crystal & symmetry & case & functional & remark & result \\
\hline
ditungsten carbide (W₂C) & P-31m & nitrogen trapped by the carbon vacancy, symmetry-distinct C site of lowest energy, N–W coordination number 6, vacancy creation included, N₂ gas and elemental C as reservoirs & PBEsol on rescaled r2SCAN geometries & not checked against measurements & energy of solution ΔE_sol (ZPE not included) -0.34 eV; ZPE-corrected solution energy (ZPE from r2SCAN) -0.32 eV \\
cobalt monosilicide (CoSi) & P2₁3 & boron trapped by the silicon vacancy, B coordinated by 7 Co and 6 Si, vacancy formation energy included, B referenced to α-rhombohedral boron and removed Si to elemental Si & PBEsol on rescaled r2SCAN geometries & not checked against measurements & energy of solution ΔE_sol (ZPE not included) 1.74 eV \\
TiSi₂O₆ in non-crystalline form & - & one Ar atom, lowest-energy interstitial site of one cell, centre 3.08 Å from the nearest pristine host atom, shortest contact with the host Ar···O 3.13 Å & PBE0-D3(BJ) on r2SCAN+rVV10 geometries & not checked against measurements; a learned potential made the glass & dissolution energy (referenced to the free gas, negative if favorable) -0.24 eV \\
interstitial Ag in organosilicate glass (SiCOH) where methyl groups number one-third of the Si atoms & - & for q = 0, averaged over cells with only the lowest-energy site of each counted & r2SCAN+rVV10 on r2SCAN geometries & not checked against measurements; the glass is a bond-switching model & solution energy relative to bulk Ag 2.65 eV; solution energy (atomic Ag reference) -0.52 eV \\
hafnium (Hf) & P6₃/mmc & La_{Hf} defect & r2SCAN & not checked against measurements & solution energy of La relative to bulk La 1.18 eV \\
Ta₂AlC & P6₃/mmc & Ag_{C} defect & PBEsol on r2SCAN geometries & not checked against measurements & Ag impurity formation energy, referenced to bulk Ag and diamond 8.57 eV \\
InGaZnO₄ in non-crystalline form & - & one Ar atom, lowest-energy interstitial site of one cell, centre 2.1 Å from the nearest pristine host atom, shortest contact with the host Ar···O 2.70 Å & rev-vdW-DF2 on r2SCAN+rVV10 geometries & not checked against measurements; a learned potential made the glass; bonds of the glass change & dissolution energy (referenced to the free gas, negative if favorable) 1.90 eV \\
excess W atom in non-crystalline Al₃O₃N & - & charge q = +4, E_F − E_VBM = E_g/2, mean of the per-cell minimum-energy sites & r2SCAN+rVV10 on r2SCAN geometries & not checked against measurements; a learned potential made the glass & solution energy relative to bulk W 4.55 eV; solution energy (atomic W reference) -3.81 eV \\
Mo₃Al & Pm-3n & Zn_{Al} defect & optB86b-vdW on r2SCAN geometries & not checked against measurements & defect formation energy of dissolved Zn, chemical potentials fixed by bulk Zn and bulk Al 0.90 eV \\
tantalum (Ta) & Im-3m & Os_{Ta} defect & RPBE on r2SCAN geometries & not checked against measurements & solution energy of Os relative to bulk Os -1.24 eV \\
Ni₂Al₃ & P-3m1 & Be_{Al} defect, most favorable crystallographically distinct site, rich conditions limited only by the pure elements or spontaneous vacancies, no other intermetallics or compounds included & RPBE on r2SCAN geometries & not checked against measurements & heat of solution of bulk beryllium at the Ni-rich limit -0.10 eV; heat of solution of bulk beryllium at the Al-rich limit 0.89 eV \\
Mo3Si & Pm-3n & Pt on Mo's site & optB86b-vdW on r2SCAN geometries & not checked against measurements & defect formation energy of dissolved Pt, chemical potentials fixed by bulk Pt and bulk Mo 1.24 eV \\
an extra Sn atom in amorphous LaAlO3 & - & charge +4, Fermi level at mid-gap, mean over cells' lowest sites & DD-PBE0 on r2SCAN geometries & not checked against measurements; a learned potential made the glass & solution energy (atomic Sn reference) -2.14 eV \\
IrAl & Pm-3m & Ar trapped at a vacancy of Al, Ar next to 8 Ir and 6 Al, including the vacancy's formation, Ar taken from Ar gas, removed Al referred to the pure element & r2SCAN+rVV10 on rescaled r2SCAN geometries & not checked against measurements; the real crystal is probably full of vacancies, unlike this ideal one & energy of solution ΔE_sol (ZPE not included) 8.83 eV; ZPE-corrected solution energy (ZPE from r2SCAN) 8.89 eV \\
Ta₅N₆ & P6₃/mcm & carbon trapped by the tantalum vacancy, the lowest of the inequivalent Ta sites, C next to 1 N, host N/Ta displaced off the lattice sites, including the vacancy's formation, C taken from CH4 with release of H2, removed Ta referred to the pure element & r2SCAN+rVV10 on rescaled r2SCAN geometries & not checked against measurements; the real crystal is probably full of vacancies, unlike this ideal one; a site further from the vacancy may bind it more & energy of solution ΔE_sol (ZPE not included) 5.27 eV; ZPE-corrected solution energy (ZPE from r2SCAN) 4.75 eV \\
excess W atom in non-crystalline HfAl₂O₅ & - & charge q = +5, E_F − E_VBM = E_g/2, mean of the per-cell minimum-energy sites & r2SCAN & not checked against measurements; a learned potential made the glass & solution energy relative to bulk W 3.36 eV; solution energy (atomic W reference) -4.56 eV \\
an extra Ir atom in amorphous Si2N2O & - & charge -1, Fermi level at mid-gap, mean over cells' lowest sites & DD-PBE0 on r2SCAN geometries & not checked against measurements; a learned potential made the glass; the guest binds to a flaw of the glass in some cells & solution energy (atomic Ir reference) -4.19 eV \\
tantalum nitride (TaN) & P-6m2 & Sn_{Ta} defect & RPBE on r2SCAN geometries & not checked against measurements & defect formation energy of dissolved Sn, chemical potentials fixed by bulk Sn and bulk Ta 4.96 eV \\
TiTaN2 & I41/amd & interstitial In, an ordered alloy & PBEsol on r2SCAN geometries & not checked against measurements; it pushes an atom of Ti off its site & solution energy of In relative to bulk In 13.01 eV \\
an extra Re atom in amorphous Ru46W28N26 & - & relaxed from the largest voids, mean over sites & PBEsol on r2SCAN geometries & not checked against measurements; a learned potential made the glass; an estimate, as the glass settled further at some sites & solution energy relative to bulk Re 0.68 eV \\
Ni2Si & Pnma & Hf on Ni's site, the lowest of the inequivalent sites & optB86b-vdW on r2SCAN geometries & not checked against measurements & defect formation energy of dissolved Hf, chemical potentials fixed by bulk Hf and bulk Ni 0.79 eV \\
ruthenium monosilicide (RuSi) & Pm-3m & Irᵢ defect & PBEsol on r2SCAN geometries & not checked against measurements; it pushes an atom of Ru off its site & solution energy of Ir relative to bulk Ir 7.59 eV \\
purple plague (AuAl₂) & Fm-3m & Sn_{Au} defect & RPBE on r2SCAN geometries & not checked against measurements & defect formation energy of dissolved Sn, chemical potentials fixed by bulk Sn and bulk Au 2.14 eV \\
excess Ir atom in non-crystalline MgAl₂O₄ & - & charge q = +2, E_F − E_VBM = E_g/2, mean of the per-cell minimum-energy sites & PBEsol on r2SCAN geometries & not checked against measurements; a learned potential made the glass & solution energy relative to bulk Ir 4.95 eV; solution energy (atomic Ir reference) -3.42 eV \\